Computed values

rev-vdW-DF2 gives the loss of one H atom from adsorbed CH3NCH2 to the Al/Co-terminated CoAl(110) surface, leaving CH3NCH* and H* a dTS(C-H), breaking bond of 1.51 Å, a rigid-slab imaginary frequency at the first-order saddle point, given as a positive number of 636 cm⁻¹ and a q_Bader(ads) at the TS of -0.99 e.

rev-vdW-DF2 predicts that the surface step CCHCH2CCCH2CH2CHO* + O* → CCHCH2CCCH2CH2CO* + OH* on the (0001) face of ruthenium (remark: a lower path, on which other bonds change too, may exist) has a dTS(C-H), breaking bond of 1.51 Å, a transition-state H–O distance for the bond being formed of 1.35 Å, a rigid-slab imaginary frequency at the first-order saddle point, given as a positive number of 1460 cm⁻¹, a q_Bader(ads) at the TS of -2.05 e and a change in forward activation energy on including zero-point energy of -0.13 eV.

rev-vdW-DF2 gives CH3CH(CH2)NC* dissociation to CH3C(CH2)NC* + H* at the (111) surface of nickel a dTS(C-H), breaking bond of 1.42 Å, a rigid-slab imaginary frequency at the first-order saddle point, given as a positive number of 737 cm⁻¹, a q_Bader(ads) at the TS of -0.72 e and a change in forward activation energy on including zero-point energy of -0.16 eV.

rev-vdW-DF2 gives CH2CHCHCH2* dissociation to CH2CHCCH2* + H* at the (211) surface of rhodium a dTS(C-H), breaking bond of 1.64 Å, a rigid-slab imaginary frequency at the first-order saddle point, given as a positive number of 772 cm⁻¹, a q_Bader(ads) at the TS of -0.21 e and a change in forward activation energy on including zero-point energy of -0.15 eV.

rev-vdW-DF2 gives the reaction W(N(CH3)2)* → W(CH3NCH2)* + H* on Si-terminated tetragonal WSi2(112) (remark: the barrier may be too low, as DFT didn't follow the whole path) a dTS(C-H), breaking bond of 1.79 Å, a rigid-slab imaginary frequency at the first-order saddle point, given as a positive number of 529 cm⁻¹, a q_Bader(ads) at the TS of 0.09 e and a change in forward activation energy on including zero-point energy of -0.16 eV.

rev-vdW-DF2 predicts that the reaction CH2* → CH* + H* on Hf/N-terminated HfN(100) (remark: the program warned about an electronic state) has a dTS(C-H), breaking bond of 1.71 Å, a rigid-slab imaginary frequency at the first-order saddle point, given as a positive number of 907 cm⁻¹, a q_Bader(ads) at the TS of -0.59 e and a change in forward activation energy on including zero-point energy of -0.09 eV.

rev-vdW-DF2 predicts that the reaction CH* → C* + H* on Si-terminated ZrSi2(021) (axes c < a < b) has a dTS(C-H), breaking bond of 1.68 Å, a rigid-slab imaginary frequency at the first-order saddle point, given as a positive number of 1157 cm⁻¹, a q_Bader(ads) at the TS of -2.36 e and a change in forward activation energy on including zero-point energy of -0.13 eV.

rev-vdW-DF2 gives the reaction MoCp(CO)2(NO)* → Mo(cyclo[CCHCHCHCH])(CO)2(NO)* + H* on Mo(110) precovered with 11.4 H per nm² (supercell area of 1.75 nm²) (remark: the barrier may be too high, as the path starts above the reactants' lowest state) a dTS(C-H), breaking bond of 1.50 Å, a rigid-slab imaginary frequency at the first-order saddle point, given as a positive number of 1064 cm⁻¹, a q_Bader(ads) at the TS of -2.35 e and a change in forward activation energy on including zero-point energy of -0.18 eV.

rev-vdW-DF2 predicts that the reaction CH2CHC(O)CHCCC* → CH2CC(O)CHCCC* + H* on Ir(211) (remark: the barrier may be far too high, as the path may not begin at the reactant's lowest pose) has a dTS(C-H), breaking bond of 1.44 Å, a rigid-slab imaginary frequency at the first-order saddle point, given as a positive number of 673 cm⁻¹, a q_Bader(ads) at the TS of -0.85 e and a change in forward activation energy on including zero-point energy of -0.15 eV.

rev-vdW-DF2 gives the reaction CH2NH* → CHNH* + H* on Si-terminated IrSi(011) (axes b < a < c) a dTS(C-H), breaking bond of 1.58 Å, a rigid-slab imaginary frequency at the first-order saddle point, given as a positive number of 611 cm⁻¹, a q_Bader(ads) at the TS of -0.69 e and a change in forward activation energy on including zero-point energy of -0.16 eV.

rev-vdW-DF2 gives the reaction CH2* → CH* + H* on Si/Ti-terminated C54-TiSi2(131) (axes a < b < c) a dTS(C-H), breaking bond of 1.66 Å, a rigid-slab imaginary frequency at the first-order saddle point, given as a positive number of 1079 cm⁻¹, a q_Bader(ads) at the TS of -1.52 e and a change in forward activation energy on including zero-point energy of -0.12 eV.

rev-vdW-DF2 predicts that CH2NCHC(CH2)O* dissociation to CH2C(O)CHNCH* + H* at the (111) surface of copper has a dTS(C-H), breaking bond of 1.62 Å, a rigid-slab imaginary frequency at the first-order saddle point, given as a positive number of 699 cm⁻¹, a q_Bader(ads) at the TS of -0.86 e and a change in forward activation energy on including zero-point energy of -0.19 eV.

rev-vdW-DF2 predicts that the reaction TiCpCl3* → Ti(cyclo[CCHCHCHCH])Cl3* + H* on Si-terminated TiSi(210) (axes b < c < a) (remark: the barrier may be too low, as DFT didn't follow the whole path) has a dTS(C-H), breaking bond of 1.63 Å, a rigid-slab imaginary frequency at the first-order saddle point, given as a positive number of 558 cm⁻¹, a q_Bader(ads) at the TS of -1.23 e and a change in forward activation energy on including zero-point energy of -0.18 eV.

rev-vdW-DF2 predicts that formation of cyclo[C(CC)CCHCHCH]* and H* from cyclo[C(CCH)CCHCHCH]* on the IrAl(110) facet with Al/Ir termination has a dTS(C-H), breaking bond of 1.43 Å, a rigid-slab imaginary frequency at the first-order saddle point, given as a positive number of 932 cm⁻¹, a q_Bader(ads) at the TS of -1.37 e and a change in forward activation energy on including zero-point energy of -0.17 eV.

rev-vdW-DF2 gives CH2NH2* → CHNH2* + H* on the Mo/N-terminated β-Mo2N(001) surface a dTS(C-H), breaking bond of 1.67 Å, a rigid-slab imaginary frequency at the first-order saddle point, given as a positive number of 792 cm⁻¹, a q_Bader(ads) at the TS of -0.68 e and a change in forward activation energy on including zero-point energy of -0.15 eV.

rev-vdW-DF2 gives H loss from CH3CH2CH2* to give CH3CH2CH* and H* on the Si-terminated (10-11) facet of hexagonal-phase MoSi2 a dTS(C-H), breaking bond of 1.67 Å, a rigid-slab imaginary frequency at the first-order saddle point, given as a positive number of 906 cm⁻¹, a q_Bader(ads) at the TS of -1.00 e and a change in forward activation energy on including zero-point energy of -0.16 eV.

rev-vdW-DF2 predicts that the reaction W((CH3)3CN)2(N(CH3)2)2* + O* → W(CH3C(CH2)(CH3)N)((CH3)3CN)(N(CH3)2)2* + OH* on W(110) has a dTS(C-H), breaking bond of 1.46 Å, a transition-state H–O distance for the bond being formed of 1.23 Å, a rigid-slab imaginary frequency at the first-order saddle point, given as a positive number of 1291 cm⁻¹, a q_Bader(ads) at the TS of -2.34 e and a change in forward activation energy on including zero-point energy of -0.16 eV.

rev-vdW-DF2 gives the loss of one H atom from adsorbed CH2CCH2 to the Al/Rh-terminated RhAl(110) surface, leaving CH2CCH* and H* a dTS(C-H), breaking bond of 1.62 Å, a rigid-slab imaginary frequency at the first-order saddle point, given as a positive number of 773 cm⁻¹, a q_Bader(ads) at the TS of -0.73 e and a change in forward activation energy on including zero-point energy of -0.16 eV.